Computed values

Ge-substituted α-PbO2-type TiO2 (1 Ge_Ti per 8 f.u.), at zero stress
functional: r2SCAN+rVV10
remark: this method missed its lab check; these methods wrongly put other TiO2 phases below rutile; the α-PbO2-type cell's phonons weren't tested
energy difference ΔE relative to the rutile structure: -26.7 meV per formula unit

α-PbO2-type TiO2 supercell of 16 formula units with 1 Ti replaced by Al and another 1 by Sb, fully optimized lattice, most stable atomic arrangement found
functional: HSE06 on r2SCAN+rVV10 geometries
remark: the same calculation in r2SCAN+rVV10 missed its lab check; these methods wrongly put other TiO2 phases below rutile; the α-PbO2-type cell's phonons weren't tested
energy difference ΔE relative to the rutile structure: 11.3 meV per formula unit

TiO2 in the α-PbO2 structure with 2 Ti replaced by La and 1 oxygen vacancy in a cell of 12 formula units, fully optimized lattice, most stable atomic arrangement found
functional: DFT-PBEsol
remark: the same calculation in r2SCAN+rVV10 missed its lab check; the rutile cell is probably only metastable; the rutile cell is partly reconstructed; the rutile cell can't hold a distortion that may lower it; the α-PbO2-type cell is probably only metastable; the α-PbO2-type cell is partly reconstructed; these methods wrongly put other TiO2 phases below rutile; the α-PbO2-type cell's phonons weren't tested
energy difference ΔE relative to the rutile structure: -69.6 meV per formula unit

anatase TiO2 with 1 Ga for Ti and 1 interstitial H in 16 formula units, lowest arrangement found, stress-free
functional: DFT-PBEsol
remark: the same calculation in r2SCAN+rVV10 missed its lab check; the rutile cell can't hold a distortion that may lower it; these methods wrongly put other TiO2 phases below rutile
energy difference ΔE relative to the rutile structure: -39.0 meV per formula unit

Ta-substituted anatase TiO2 with 4 of the Ti atoms replaced and 1 removed in every 12 formula units, fully optimized lattice, most stable atomic arrangement found
functional: DFT (LDA)
remark: the same calculation in r2SCAN+rVV10 missed its lab check; the rutile cell can't hold a distortion that may lower it; these methods wrongly put other TiO2 phases below rutile
energy difference ΔE relative to the rutile structure: -21.4 meV per formula unit

α-PbO2-type TiO2 supercell of 8 formula units with 1 Ti replaced by Sc and another 1 by Sb, fully optimized lattice, most stable atomic arrangement found
functional: DFT-PBEsol
remark: the same calculation in r2SCAN+rVV10 missed its lab check; these methods wrongly put other TiO2 phases below rutile; the α-PbO2-type cell's phonons weren't tested
energy difference ΔE relative to the rutile structure: -17.0 meV per formula unit

anatase TiO2 with 1 Be for Ti and 2 Sb for Ti in 8 formula units, lowest arrangement found, stress-free
functional: DFT (LDA)
remark: the same calculation in r2SCAN+rVV10 missed its lab check; the rutile cell is partly reconstructed; these methods wrongly put other TiO2 phases below rutile
energy difference ΔE relative to the rutile structure: 104.8 meV per formula unit

Zr-doped anatase TiO2 (4 Zr replacing Ti per 8 f.u.), one quasi-random realization, no residual stress
functional: DFT (LDA)
remark: the same calculation in r2SCAN+rVV10 missed its lab check; these methods wrongly put other TiO2 phases below rutile
energy difference ΔE relative to the rutile structure: -50.9 meV per formula unit

Si-substituted α-PbO2-type TiO2 (2 Si_Ti per 8 f.u.), one quasi-random realization, no residual stress
functional: HSE06 on r2SCAN+rVV10 geometries
remark: the same calculation in r2SCAN+rVV10 missed its lab check; these methods wrongly put other TiO2 phases below rutile; the α-PbO2-type cell's phonons weren't tested
energy difference ΔE relative to the rutile structure: 2.9 meV per formula unit

Si-substituted α-PbO2-type TiO2 (1 Si_Ti per 8 f.u.), at zero stress
functional: DFT (LDA)
remark: the same calculation in r2SCAN+rVV10 missed its lab check; these methods wrongly put other TiO2 phases below rutile; the α-PbO2-type cell's phonons weren't tested
energy difference ΔE relative to the rutile structure: -33.7 meV per formula unit

α-PbO2-type TiO2 supercell of 8 formula units with 1 Ti replaced by Ga and another 1 by V, fully optimized lattice, most stable atomic arrangement found
functional: DFT-PBEsol
remark: the same calculation in r2SCAN+rVV10 missed its lab check; these methods wrongly put other TiO2 phases below rutile; the α-PbO2-type cell's phonons weren't tested
energy difference ΔE relative to the rutile structure: -28.5 meV per formula unit

Al/Cl co-substituted anatase TiO2 with 2 Al on the Ti sublattice and 2 Cl on the O sublattice per 8 f.u., fully optimized lattice, most stable atomic arrangement found
functional: HSE06 on r2SCAN+rVV10 geometries
remark: the same calculation in r2SCAN+rVV10 missed its lab check; these methods wrongly put other TiO2 phases below rutile
energy difference ΔE relative to the rutile structure: -76.2 meV per formula unit

α-PbO2-type TiO2 supercell of 8 formula units with 2 Ti replaced by Sc and another 1 by Mo, fully optimized lattice, most stable atomic arrangement found
functional: r2SCAN+rVV10
remark: this method missed its lab check; these methods wrongly put other TiO2 phases below rutile; the α-PbO2-type cell's phonons weren't tested
energy difference ΔE relative to the rutile structure: -55.9 meV per formula unit

aluminum- and antimony-doped TiO2 anatase (4 Al and 4 Sb in place of titanium in 8 formula units), fully optimized lattice, most stable atomic arrangement found
functional: DFT-PBEsol
remark: the same calculation in r2SCAN+rVV10 missed its lab check; these methods wrongly put other TiO2 phases below rutile
energy difference ΔE relative to the rutile structure: 180.7 meV per formula unit

Ca/F co-substituted anatase TiO2 with 1 Ca on the Ti sublattice and 2 F on the O sublattice per 16 f.u., fully optimized lattice, most stable atomic arrangement found
functional: r2SCAN+rVV10
remark: this method missed its lab check; the rutile cell can't hold a distortion that may lower it; these methods wrongly put other TiO2 phases below rutile
energy difference ΔE relative to the rutile structure: -18.3 meV per formula unit

α-PbO2-type TiO2 supercell of 8 formula units with 3 Ti replaced by Ga and another 3 by Ta, one quasi-random realization, no residual stress
functional: DFT (LDA)
remark: the same calculation in r2SCAN+rVV10 missed its lab check; these methods wrongly put other TiO2 phases below rutile; the α-PbO2-type cell's phonons weren't tested
energy difference ΔE relative to the rutile structure: -20.2 meV per formula unit

TiO2 in the α-PbO2 structure with 2 Ti replaced by B and 1 oxygen vacancy in a cell of 8 formula units, fully optimized lattice, most stable atomic arrangement found
functional: DFT (LDA)
remark: the same calculation in r2SCAN+rVV10 missed its lab check; the rutile cell is probably only metastable; the α-PbO2-type cell is probably only metastable; the α-PbO2-type cell is partly reconstructed; these methods wrongly put other TiO2 phases below rutile; the α-PbO2-type cell's phonons weren't tested
energy difference ΔE relative to the rutile structure: -79.5 meV per formula unit

Lu-doped, O-deficient anatase TiO2 (2 Lu_Ti + 1 V_O in 16 f.u.), fully optimized lattice, most stable atomic arrangement found
functional: r2SCAN+rVV10
remark: this method missed its lab check; the rutile cell can't hold a distortion that may lower it; these methods wrongly put other TiO2 phases below rutile
energy difference ΔE relative to the rutile structure: 9.5 meV per formula unit

α-PbO2-type TiO2 with 1 Sc for Ti and 1 Ta for Ti in 16 formula units, lowest arrangement found, stress-free
functional: HSE06 on r2SCAN+rVV10 geometries
remark: the same calculation in r2SCAN+rVV10 missed its lab check; these methods wrongly put other TiO2 phases below rutile; the α-PbO2-type cell's phonons weren't tested
energy difference ΔE relative to the rutile structure: -12.5 meV per formula unit

α-PbO2-type TiO2 with 2 Al for Ti and 1 O vacancy in 16 formula units, lowest arrangement found, stress-free
functional: r2SCAN+rVV10
remark: this method missed its lab check; these methods wrongly put other TiO2 phases below rutile; the α-PbO2-type cell's phonons weren't tested
energy difference ΔE relative to the rutile structure: 24.6 meV per formula unit

brookite TiO2 with 4 Al for Ti and 2 O vacancies in 8 formula units, fully optimized lattice, most stable atomic arrangement found
functional: r2SCAN+rVV10
remark: this method missed its lab check; the rutile cell is probably only metastable; the brookite cell is partly reconstructed; these methods wrongly put other TiO2 phases below rutile; the brookite cell's phonons weren't tested
energy difference ΔE relative to the rutile structure: -163.7 meV per formula unit

brookite TiO2:Er (2 Er_Ti + 1 V_O per 8 f.u.), fully optimized lattice, most stable atomic arrangement found
functional: r2SCAN+rVV10
remark: this method missed its lab check; the brookite cell is partly reconstructed; these methods wrongly put other TiO2 phases below rutile; the brookite cell's phonons weren't tested
energy difference ΔE relative to the rutile structure: -157.6 meV per formula unit

beryllium- and tantalum-doped TiO2 anatase (1 Be and 2 Ta in place of titanium in 8 formula units), fully optimized lattice, most stable atomic arrangement found
functional: DFT-PBEsol
remark: the same calculation in r2SCAN+rVV10 missed its lab check; the rutile cell is partly reconstructed; these methods wrongly put other TiO2 phases below rutile
energy difference ΔE relative to the rutile structure: 23.6 meV per formula unit

brookite TiO2 with 1 Si for Ti in 16 formula units, stress-free
functional: DFT-PBEsol
remark: the same calculation in r2SCAN+rVV10 missed its lab check; these methods wrongly put other TiO2 phases below rutile; the brookite cell's phonons weren't tested
energy difference ΔE relative to the rutile structure: -34.5 meV per formula unit